compound & symmetry & case & functional & result \\
\hline
As1 Ga4 In1 Sb4 & R3m, rhombohedral & - & GGA-PBE & volume 30 Å³ per atom \\
Bi2 Br1 Cl4 I1 & - & 2D sheet & GLLB-SC & mean electron effective mass 0.76 electron masses \\